| Crystal | Space group | Case | Functional | Remark | Result |
|---|---|---|---|---|---|
| stannite Cu2HgGeS4 | - | Te_Ge, 1/4 substitution | r²SCAN | - | substitutional energy 2.57 eV |
| LaCu3 | No. 194 | - | optB86b-vdW | doubtful: it includes the strain energy of another functional's geometry | ΔE_f -0.10 eV/atom |
| SrAuSbSe3(010) | No. 11 | slab thickness = 4.0 Å | GGA-PBEsol | doubtful | DOS near E_F (about ±0.2 eV) 0.196 states/eV per atom |
| L21 HoAu2In | - | - | HSEsol | - | theoretical E_gap 0.00 eV |
| Zr3Au3Cu2 | No. 189 | Hf_Zr, 1/9 substitution | r²SCAN | - | lattice constant a 6.894 Å; c-axis length 3.487 Å; mean dopant-site bond length (CN = 10) 2.858 Å; ΔV/V (per-atom volumes) -0.314 % |
| SnPt3S2Se6 | No. 6 | free-standing 2D crystal, 1-layer | rVV10 | doubtful | ionisation energy 5.74 eV |
| Mg3CuAl3Ge2(10-10) | No. 189 | slab thickness = 11.6 Å | GGA-PBEsol | - | E_surf 0.89 J/m² |
| ZrCo2Al(110) | No. 225 | slab thickness = 6.4 Å | LDA | - | total magnetic moment per atom 0.00 μB per atom |
| M'-yttrium tantalate | - | Na_Ta, x_Na = 12.5% | r²SCAN | - | M_tot per cell 4 Bohr magnetons; largest on-site spin moment 0.814 Bohr magnetons |
| FeW3 | No. 225 | - | GGA-PBEsol | - | elastic constant C11 412.8 GPa; elastic constant C12 229.1 GPa; elastic constant C44 139.6 GPa; VRH Poisson's ratio 0.321; polycrystalline longitudinal sound velocity 5.089 km/s; aggregate shear-wave velocity V_S 2.613 km/s |
| RbSbF3Br(010) | No. 2 | slab thickness = 20.4 Å | r2SCAN+D4 | doubtful: it includes the strain energy of another functional's geometry | E_surf 0.20 J/m² |
| ScFeSi | No. 139 | - | GGA-PBEsol | without LO-TO splitting | top zone-centre optical mode 411 1/cm |